monoclinic copper hafnium selenide (Cu2HfSe3) (P21/m, no. 11) by PBEsol → θD from the mean sound velocity 222.9 K
orthorhombic Sc-Zn-Al compound Sc2ZnAl (Pmma, no. 51) by PBEsol → θD from the mean sound velocity 415.1 K
LaZnHfAs3 (P21/m) by PBEsol → θD from the mean sound velocity 281.6 K
Zn5S2Te3 (Imm2) by PET-MAD-S 1.6 (machine-learned potential) → θD from the mean sound velocity 262.9 K
monoclinic Pb6S5Se (C2/m, no. 12) by PBEsol → θD from the mean sound velocity 226.4 K
tetragonal Mg-Hf-Sn compound MgHf2Sn (P4/mmm, no. 123) by PBEsol → θD from the mean sound velocity 277.5 K
Ag3Mg2BiO6 (C2/m) by PBEsol → θD from the mean sound velocity 318.1 K
tetragonal ZnCdSi2As4 (I-4, no. 82) by PBEsol → θD from the mean sound velocity 324.8 K
MgCdO2 (I-42d) by LDA → θD from the mean sound velocity 340.9 K
rhombohedral gold scandium oxide (AuScO2) (R-3m, no. 166) by HSE06 → θD from the mean sound velocity 337.9 K
orthorhombic AlGa5As4Sb2 (Pmm2, no. 25) by MACE-MPA-0 (machine-learned potential) → θD from the mean sound velocity 270.6 K
monoclinic GaIn3PSb3 (Pm, no. 6) by SevenNet-l3i5 (machine-learned potential) → θD from the mean sound velocity 185.5 K
cubic cesium silver bromide (CsAg3Br4) (Pm-3m, no. 221) by PBEsol → θD from the mean sound velocity 137.4 K
tetragonal V-Sn compound V2Sn (I4/mmm, no. 139) by PBEsol → θD from the mean sound velocity 427.9 K
tetragonal yttrium gallium aluminum nitride (YGa2AlN4) (I-4, no. 82) by PBEsol → θD from the mean sound velocity 483.4 K
cubic IrNaRbCsCl6 (F-43m, no. 216) by vdW-DF3-opt2 → θD from the mean sound velocity 214.2 K
hexagonal cesium sodium sulfide (CsNaS) (P-6m2, no. 187) by PBEsol → θD from the mean sound velocity 184.4 K
tetragonal magnesium scandium silicide (MgScSi2) (P4/mmm, no. 123) by PBEsol → θD from the mean sound velocity 465.9 K
monoclinic Sn2Ge3C (Cm, no. 8) by PET-OMAD-S (machine-learned potential) → θD from the mean sound velocity 303.3 K
monoclinic AlInBP3 (Cm, no. 8) by PET-OMAD-S (machine-learned potential) → θD from the mean sound velocity 454.5 K
NbPdZn2 (P4/mmm) by PBEsol (remark: doubtful: it relaxed to a cell whose proportions differ from the given one's by over 8%) → θD from the mean sound velocity 324.1 K
tetragonal ruthenium germanide (RuGe2) (I4/mcm, no. 140) by PBEsol → θD from the mean sound velocity 405.7 K
tetragonal cesium mercury lead selenide (Cs2HgPbSe4) (I-4, no. 82) by SOGGA11 → θD from the mean sound velocity 103.6 K
rhombohedral InCdPSe (R3m, no. 160) by PBEsol → θD from the mean sound velocity 235.1 K